{"compound": "Pca2_1 Hf0.5Zr0.5O2(111) ferroelectric capacitor with Ir(111) electrodes under short-circuit boundary conditions", "system": "6 cation planes thick, ordered alloy, fcc Ir strained to fit the film, abrupt single-domain model, polarization counted from cubic fluorite, polarized from bottom to top, with one O vacancy just under cation plane 2 from the bottom (by its place in the cubic fluorite), on a site that is threefold in the bulk, one per 45 Å², neutral cell", "method": "r2SCAN+rVV10", "remark": "not checked against measurements; the defect may be spread over several sites", "ΔNe (Bader, defect to bottom electrode's own atoms)": 0.83, "net electrons gained by the top electrode's host atoms from the defect (QTAIM)": 0.03}